First-principles data

According to PBE0-D3(BJ)/SMD//B3LYP-D4, the aqueous cleavage of the Si-O bond of Si(C(CH3)3)(OH)2-OSiH3 (a cluster model of a low-k film or a silane's monolayer) by HF (3 further explicit waters, etchant at 1 mol/L, an alternative to the lowest path found, associative path) (remark: this method missed its lab check) has a ΔG‡ at 25 °C (maximum rise in G from the reactants or any prior minimum) of 87.0 kJ/mol. At the ωB97M-V/SMD//B3LYP-D4 level, the acid hydrolysis reaction of Si(OH)3-OTi(OH)3 with H3O⁺ (aqueous Si–O cleavage, Ti silicate cluster model) (3 further explicit waters, etchant at 1 mol/L, associative path) (remark: this method missed its lab check; the metal has fewer neighbors than in many solids, so may react far more easily than its film; the metal may hold too few waters; forms with a further bridge, which can be much lower, were left out) shows a ΔG‡ at 25 °C (maximum rise in G from the reactants or any prior minimum) of 53.6 kJ/mol and a log10 of the per-bond transition state theory rate in s⁻¹ at 25 °C in 1 M etchant of 3.4. According to LC-ωPBE-D3(BJ)/SMD//B3LYP-D4, the H3PO4 etching step in water breaking the Si-O bond of SiF-O at a corner of the otherwise H-capped prism Si6O9, on the edge between its two triangles, a cluster model of SiO2 (3 further explicit waters, etchant at 1 mol/L, an alternative to the lowest path found, associative path) (remark: this method missed its lab check) has a ΔG‡ at 25 °C (maximum rise in G from the reactants or any prior minimum) of 76.7 kJ/mol. According to LC-ωPBE-D3(BJ)/SMD//B3LYP-D4, the aqueous cleavage of the Ge-O bond of Ge(OH)-OGeOH (a cluster model of GeO) by HCl (3 further explicit waters, etchant at 1 mol/L, its parts already together, a second alternative to the lowest path found, associative path) (remark: this method missed its lab check; rough, as a constrained structure stands in for a saddle) has a ΔG‡ at 25 °C (maximum rise in G from the reactants or any prior minimum) of 36.2 kJ/mol.